DFT results

Calculations on TaMnRh₆ in P4/mmm, tetragonal with PBEsol yield a ΔEf of -0.34 eV atom⁻¹.